| Crystal | System | Theory | ⟨S²⟩ at 2.2 Å |
|---|---|---|---|
| pair of neutral Sc and Ta atoms in vacuum | lowest electronic state found, spin-unrestricted | scalar-relativistic r2SCAN | 2.06 |